First-principles data

| compound | space group | system | functional | remark | result |
|---|---|---|---|---|---|
| wurtzite AlN | P63mc | vacancy of N, charge +2, spin 1/2, about C3v symmetry, nucleus: N with 4 Al at 1.83 to 1.92 Å, 1.83 Å from the atom with the most spin, mean of 6 alike | DD-PBE0 on HSE06 geometries | - | a_iso(¹⁴N) 3.43 MHz; dipolar hyperfine coupling T of ¹⁴N (A∥ = A_iso + 2T) 1.01 MHz; ¹⁴N nuclear quadrupole coupling constant 0.42 MHz; spin density integrated over the atom's Voronoi cell 0.019 electrons |
| m-HfO2 | - | H interstitial adjacent to a N interstitial (H_i–N_i), charge +1, spin 1/2, about C1 symmetry, nucleus: N with 1 H at 1.05 Å, 1 O at 1.35 Å and 4 Hf at 2.18 to 2.83 Å, part of the defect and with the most spin | hybrid DFT (HSE06) | this charge is never the stable one | a_iso(¹⁴N) 31.6 MHz; dipolar hyperfine coupling T of ¹⁴N (A∥ = A_iso + 2T) 38.5 MHz; spin density integrated over the atom's Voronoi cell 0.629 electrons; integrated s spin density inside the atomic PAW sphere 0.020 electrons; p contribution to the site's PAW-sphere spin magnetisation 0.480 electrons |
| beta-N4Si3 | P63/m | C on the N site adjacent to P on the Si site (C_N–P_Si), charge +1, spin 1/2, on the N site with 3 Si at a mean 1.73 Å, about Cs symmetry, nucleus: N with 1 P at 1.66 Å and 2 Si at 1.78 Å, 2.77 Å from the atom with the most spin, mean of 2 alike | PBEsol on HSE06 geometries | - | a_iso(¹⁴N) 3.04 MHz; dipolar hyperfine coupling T of ¹⁴N (A∥ = A_iso + 2T) 1.30 MHz; ¹⁴N nuclear quadrupole coupling constant -2.95 MHz; spin density integrated over the atom's Voronoi cell 0.021 electrons |
| α-Al2O3 | R-3c | interstitial N, charge 0, spin 1/2, about C1 symmetry, nucleus: N with 1 O at 1.31 Å and 3 Al at 1.87 to 2.04 Å, part of the defect and with the most spin | DD-PBE0 on HSE06 geometries | - | a_iso(¹⁴N) 15.7 MHz; dipolar hyperfine coupling T of ¹⁴N (A∥ = A_iso + 2T) 27.8 MHz; ¹⁴N nuclear quadrupole coupling constant -6.08 MHz; spin density integrated over the atom's Voronoi cell 0.489 electrons |
| Si2N2O | Cmc21 | B on Si's site, charge +1, spin 1, about C1 symmetry, nucleus: N with 1 B at 1.65 Å and 2 Si at 1.80 to 1.82 Å, 2.66 Å from the atom with the most spin | hybrid DFT (HSE06) | - | a_iso(¹⁴N) 14.3 MHz; dipolar hyperfine coupling T of ¹⁴N (A∥ = A_iso + 2T) 18.6 MHz; ¹⁴N nuclear quadrupole coupling constant 3.75 MHz; asymmetry parameter η 0.11; spin density integrated over the atom's Voronoi cell 0.777 electrons; integrated s spin density inside the atomic PAW sphere 0.020 electrons |
| alpha-quartz SiO2 | P3221 | N on O's site next to interstitial Cu, charge +1, spin 1/2, about C1 symmetry, nucleus: N with 2 Si at 1.68 Å and 1 Cu at 1.82 Å, part of the defect, 1.82 Å from the atom with the most spin | DD-PBE0 on HSE06 geometries | - | a_iso(¹⁴N) 5.94 MHz; dipolar hyperfine coupling T of ¹⁴N (A∥ = A_iso + 2T) 6.10 MHz; ¹⁴N nuclear quadrupole coupling constant -1.70 MHz; spin density integrated over the atom's Voronoi cell 0.108 electrons |
| GaN | - | Sn on the Ga site adjacent to a Ga vacancy (Sn_Ga–V_Ga), charge -1, spin 1/2, about C1 symmetry, nucleus: N with 3 Ga at 1.92 to 1.93 Å, with the most spin | DD-PBE0 on HSE06 geometries | - | a_iso(¹⁴N) 34.9 MHz; dipolar hyperfine coupling T of ¹⁴N (A∥ = A_iso + 2T) 38.1 MHz; ¹⁴N nuclear quadrupole coupling constant 3.98 MHz; spin density integrated over the atom's Voronoi cell 0.831 electrons |
| Si | - | C at a substitutional site adjacent to a N interstitial (C_Si–N_i), charge 0, spin 1/2, about C1 symmetry, nucleus: N with 3 Si at 1.73 to 1.79 Å, part of the defect, 1.73 Å from the atom with the most spin | DD-PBE0 on HSE06 geometries | - | a_iso(¹⁴N) 5.77 MHz; dipolar hyperfine coupling T of ¹⁴N (A∥ = A_iso + 2T) 0.86 MHz; ¹⁴N nuclear quadrupole coupling constant -2.42 MHz; spin density integrated over the atom's Voronoi cell 0.019 electrons |
| C | Fd-3m | N interstitial (N_i), charge 0, spin 1/2, about C2v symmetry, nucleus: N with 3 C at 1.27 to 1.38 Å, part of the defect, 1.27 Å from the atom with the most spin | PBEsol on HSE06 geometries | - | a_iso(¹⁴N) -7.85 MHz; dipolar hyperfine coupling T of ¹⁴N (A∥ = A_iso + 2T) 0.76 MHz; ¹⁴N nuclear quadrupole coupling constant -6.80 MHz; spin density integrated over the atom's Voronoi cell 0.013 electrons |
| cubic BN | - | N self-interstitial (N_i), charge 0, spin 1/2, about D2 symmetry, nucleus: N with 4 B at 1.53 to 1.58 Å, 2.24 Å from the atom with the most spin, mean of 4 alike | r²SCAN on HSE06 geometries | in a test radical the isotropic part was over 25% off the all-electron value | a_iso(¹⁴N) 12.0 MHz; dipolar hyperfine coupling T of ¹⁴N (A∥ = A_iso + 2T) 2.40 MHz |
| beta-Ga2O3 | C2/m | C on O's site next to N on O's site, charge 0, spin 1/2, on the O site with 3 Ga at a mean 1.87 Å and the O site with 3 Ga at a mean 1.87 Å, about Cs symmetry, nucleus: N with 1 C at 1.43 Å and 3 Ga at 1.97 to 2.06 Å, part of the defect, 1.43 Å from the atom with the most spin | hybrid DFT (HSE06) | this charge is never the stable one | a_iso(¹⁴N) 3.18 MHz; dipolar hyperfine coupling T of ¹⁴N (A∥ = A_iso + 2T) 7.87 MHz; spin density integrated over the atom's Voronoi cell 0.145 electrons; integrated s spin density inside the atomic PAW sphere 0.003 electrons; p contribution to the site's PAW-sphere spin magnetisation 0.091 electrons |